| crystal | space group | functional | remark | result |
|---|---|---|---|---|
| Mg5Zn3 | Cmmm | r2SCAN | - | colour CIELAB (L*) 94; colour CIELAB (a*) 0.00; colour CIELAB (b*) 0.00; colour CIELAB (C*) 0.00 |
| As2BaFeNi | I-4m2 | r2SCAN | - | states at the Fermi level 0.60 per eV per atom |
| F2O2PRb | Pnma | r2SCAN | - | electrons per atom (filled shells, Rb 4p) 6.0; band centre from the valence band top (filled shells, Rb 4p) -7.61 eV; electrons per atom (filled shells, P 3p) 1.1; band centre from the valence band top (filled shells, P 3p) -4.46 eV; electrons per atom (filled shells, O 2p) 5.0; band centre from the valence band top (filled shells, O 2p) -1.52 eV |
| Ti2CrPt | P4/mmm | r2SCAN | - | absorption of a small sphere in water (400 to 700 nm) 11 μm²/μm³; absorption of a small sphere in water (700 to 1350 nm) 4.4 μm²/μm³ |
| Zr2Rh3Cu | P-3m1 | r2SCAN | metallic, and in good metals electrons carry most of the heat | bulk over shear modulus 6.41; longitudinal sound speed 4.85 km/s; transverse sound speed 1.74 km/s; mean sound speed 1.98 km/s; Debye temperature 234 K; minimum lattice thermal conductivity 0.73 W/(m K) |
| C2PSiTa4 | P-6m2 | r2SCAN | - | field gradient Vzz (Si) -3.52 ×10²¹ V/m²; field gradient's asymmetry (Si) 0.00; field gradient Vzz (C) 0.18 ×10²¹ V/m²; field gradient's asymmetry (C) 0.00; field gradient Vzz (P) -0.40 ×10²¹ V/m²; field gradient's asymmetry (P) 0.00 |
| RbTl3Cr2Cl9 | P-3m1 | r2SCAN+U+rVV10 | - | effective density of valence states at 300 K 1.2e+20 per cm³; distance to the next valence band of its spin 1.47 eV; distance to the valence top of the other spin 2.13 eV |
| Mg2O4Pt | Imma | r2SCAN shifted to the HSE06 gap | - | refractive index at long wavelengths 2.07; electronic permittivity 4.27; refractive index at 589 nm 2.13; birefringence at long wavelengths 0.153; birefringence at 589 nm 0.166; Abbe number 24 |
| C8H6CrO4 | P-1 | r2SCAN+rVV10 | - | mean Bader basin volume (Cr) 8.2 Å³; mean Bader basin volume (H) 6.1 Å³; mean Bader basin volume (C) 10.3 Å³; mean Bader basin volume (O) 19.5 Å³ |
| CsO12Se2Ta3 | P-3m1 | r2SCAN | - | electron mass (in the ab plane) 0.80 m_e |
| La4YPd15 | P4/mmm | r2SCAN | - | nearest neighbours (Pd–Pd) 2.89 Å; nearest neighbours (Y–Pd) 2.89 Å; nearest neighbours (La–Pd) 2.96 Å |
| B12BaSc | Fm-3m | r2SCAN | - | wavelength (dip in reflectance) 410 nm; reflectance (dip in reflectance) 26 % |